Q: What does PBEsol+U give for CuNiRhF6 (P42nm)?
A: The highest polar longitudinal frequency is 549 cm-1.

Task: estimate the r2SCAN and HSE06 result for SrLaZnRuO6 (Pc).
Answer: highest polar longitudinal frequency 714 cm-1

Q: What does r2SCAN give for GeB3 (Imma)?
A: The highest polar longitudinal frequency is 1050 cm-1.

Task: estimate the r2SCAN result for Ag5AuF4 (Cm).
Answer: highest polar longitudinal frequency 344 cm-1

Task: estimate the r2SCAN result for Zn5Se4S (P3m1).
Answer: highest polar longitudinal frequency 330 cm-1

Q: What does r2SCAN give for MgZnGe2O6 (C2/c)?
A: The highest polar longitudinal frequency is 879 cm-1.

Task: estimate the r2SCAN and r2SCAN+rVV10 result for calcium bismuthide (Ca3Bi2) (P-3m1).
Answer: highest polar longitudinal frequency 196 cm-1

Q: What does r2SCAN give for Zn3As2O6 (Pbam)?
A: The highest polar longitudinal frequency is 782 cm-1.

Task: estimate the r2SCAN+U+rVV10 and HSE06 result for monoclinic chromium(III) chloride.
Answer: highest polar longitudinal frequency 395 cm-1

Q: What does r2SCAN and r2SCAN+rVV10 give for CaAg2SnSe4 (I222)?
A: The highest polar longitudinal frequency is 253 cm-1.

Task: estimate the r2SCAN+U and HSE06 result for suzukiite (BaVSi2O7).
Answer: highest polar longitudinal frequency 1283 cm-1

Q: What does r2SCAN and r2SCAN+rVV10 give for BiGa2Se4 (P4/nnc)?
A: The highest polar longitudinal frequency is 296 cm-1.

Task: estimate the r2SCAN result for double perovskite Ba2YSbO6.
Answer: highest polar longitudinal frequency 715 cm-1

Q: What does r2SCAN give for ZnTiSiO5 (Cc)?
A: The highest polar longitudinal frequency is 1067 cm-1.

Q: What does r2SCAN give for Ca2HfSnN4 (P2/m)?
A: The highest polar longitudinal frequency is 619 cm-1.

Q: What does r2SCAN give for Ag6MgF8 (R-3)?
A: The highest polar longitudinal frequency is 472 cm-1.